First-principles data

crystal & symmetry & system & functional & remark & result & experimental value \\
\hline
double perovskite Rb2AgSbCl6 & - & - & r²SCAN & - & hole effective mass (harmonic mean over directions) 0.387 m₀ & - \\
In3Te2S & I4/mmm & at 3 GPa & LDA & - & near-Fermi-level density of states (DOS, window half-width ≈ 0.2 eV) 0.422 states/eV per atom & - \\
CuBe2As2 & P-3m1 & - & PW91 & doubtful: it includes the strain energy of another functional's geometry & ΔE_f 0.1 eV per atom & - \\
Ca2AsCl & P3m1 & - & LDA & doubtful: it includes the strain energy of another functional's geometry & ΔE_f -1.7 eV per atom & - \\
rutile TiO2 & P42/mnm & - & LDA & - & calculated E_g^dir 1.786 eV & smallest direct gap = 3.2 eV (rutile) \\
L11 NiCu & - & - & PBEsol & doubtful & near-Fermi-level density of states (DOS, window half-width ≈ 0.2 eV) 0.856 states/eV per atom & - \\
BiAlO3 & R3m & - & PBE & - & V/N 12 Å3/atom & - \\
Sr3GaNbO7 & I4mm & - & PBE+rVV10L & - & calculated E_g^dir 1.006 eV & - \\